Computed values

- Mo [Im-3m], cleavage through a sheet of interstitial H in the (100) plane, 5.03 H per nm² or 1 per 2 primitive cells of the plane, neutral cell, cut between atomic planes 1.58 Å apart: r2SCAN (remark: r2SCAN probably overstates the clean faces' magnetism) segregation energy per H atom from the bulk to the relaxed fracture surface (negative for an embrittler) -1.42 eV, relaxed (W_sep − W_sep,pure)/W_sep,pure -16.9 %
- elemental ruthenium [P63/mmc, #194], (0001) cleavage through a layer of interstitial H, H areal density 5.26 nm⁻², i.e. 1 per 3 in-plane primitive cells, uncharged cell, interlayer spacing 2.13 Å at the cut: r2SCAN+rVV10 on r2SCAN geometries segregation energy per H atom from the bulk to the relaxed fracture surface (negative for an embrittler) -1.04 eV, relaxed (W_sep − W_sep,pure)/W_sep,pure -13.5 %